When a nanosheet of CuCrBr4 (P2/m, No. 10) (2 layers thick) is calculated with optB88-vdW, the calculated E_g is 0.0 eV.
We ran PBE on the (11-20) surface of CaCd2As2 (P-3m1) (6.7 Å film) and found that its specific surface energy is 0.6 J m-2.
We ran PBEsol on a WC-type VN(11-20) slab (t_film = 8.2 Å) and found that its vacuum work function is 4.2 eV. As measured, VN (Fm-3m) has a work function of 3.56 eV.
We ran r2SCAN on the neutral O self-interstitial (O_i) in antiperovskite Na3OCl (simulation box of 40 atoms) (remark: doubtful) and found that its largest on-site spin moment is 0.879 μ_B.
We ran LDA on a FeB-type TiSi(001) slab (Pnma, No. 62) (t_film = 9.8 Å) and found that its ⟨d_NN⟩ is 2.429 Å, its film thickness t from the outermost nuclear positions is 9.039 Å and its minimum interatomic distance is 2.350 Å.
When the (001) surface of YNbO4 (P21) (5.3 Å film) is calculated with PBE, the calculated E_g is 2.4 eV. As measured, bulk YNbO4 (C2/c) has an optical gap of 4.4 eV (luminescence excitation spectrum).
We ran r2SCAN on a rock-salt MgO(110) slab (t_film = 11.9 Å) and found that its calculated smallest direct gap is 2.667 eV. When bulk MgO (magnesia, Fm-3m) is measured, the band gap is 7.8 eV.
We ran optB88-vdW on MoSeTe (R3m, No. 160) and found that its hole conductivity effective mass (directional harmonic mean) is 1.076 m_0.
We ran PBE on a neutral vacancy on the O sublattice (V_O) in MnO (R-3m, No. 166) (supercell size: 28 atoms, chemical potential limit: Mn-rich) and found that its defect formation energy is 1.4 eV.
When the (11-20) surface of Ga2NP (P3m1) (3.6 Å film) is calculated with PBE, the electron affinity (EA) is 3.2 eV.
We ran r2SCAN on a neutral vacancy on the N sublattice (v_N) (next to 4 V and 2 W) in VW2N3 (Amm2, No. 38) (simulation box of 30 atoms) and found that its density of electronic states g(E) within roughly 0.4 eV on either side of the Fermi level is 0.418 states/eV per atom.
We ran PBEsol on a ScCu3In2O6(010) slab (C2/m, No. 12) (t_film = 4.9 Å) and found that its electron affinity (EA) is 3.9 eV.